| Compound | Space group | Case | Functional | Remark | Result |
|---|---|---|---|---|---|
| pyrochlore-type Sc2Si2O7 | - | at p = 2 GPa | MS0 | - | calculated band gap 4.6 eV |
| Ti3MoCN3 | #25 | - | LDA | doubtful: it includes the strain energy of another functional's geometry | formation energy -1.7 eV per atom |
| Pt3Pd5 | #166 | - | HSE06 | - | density of states within about 0.2 eV of the Fermi level 1.397 states/eV per atom |
| In4GaP2Sb3 | #160 | +1.6% (0001) biaxial strain | PBEsol | without LO-TO splitting | highest zone-center phonon frequency 301 cm⁻¹ |
| Sc2In2AlN5 | #166 | - | DD-PBE0 | - | calculated smallest direct gap 2.861 eV |
| Sr4ZrPb3O12 | #2 | - | SevenNet-0 (machine-learned potential) | - | formation energy -2.1 eV per atom |
| Ta2Si3C4Ge | I-4m2 | - | HSE06 | - | formation energy 0.3 eV per atom |
| ScAlSn | I4/mmm | - | PBEsol | without LO-TO splitting | highest zone-center phonon frequency 300 cm⁻¹ |